First-principles data

compound & symmetry & functional & result \\
\hline
Cd$_{2}$MgS$_{3}$ & Cmc2$_{1}$, #36 & HSE06 & calculated E$_{g}$^dir 2.94 eV \\
In2TeSe & P-6m2 & HSE06 & calculated E$_{g}$^dir 0.70 eV \\
FeS$_{2}$C$_{2}$N$_{2}$ & C2/m, #12 & HSE06 & calculated E$_{g}$^dir 2.97 eV \\
Zr$_{3}$SiO$_{8}$ & I-42m, #121 & PBE0 & calculated E$_{g}$^dir 6.68 eV; density 5.59 g/cc; energy relative to the most stable decomposition products 53 meV per atom \\